Calculated properties

- Li2O3Ti [No. 15], -2.4% biaxial strain in the (001) plane: DFT-PBE energy relative to the unstrained cell 9.329 meV/atom, mean in-plane stress, positive in tension -6.886 GPa